First-principles data

With r2SCAN+rVV10, we obtain for an unsupported 8-cation-layer (011) slab cleaved from ferroelectric o-HfO2 (Pca21) (P ∥ c, 5 H2O(ads) per face, 37 Å² cell) (remark: not checked against measurements) a mean cation–anion bond length in cation layer 7 (numbered from the positively polarized face) of 2.120 angstrom and a mean cation–anion bond length in cation layer 8 (numbered from the positively polarized face) of 2.115 angstrom.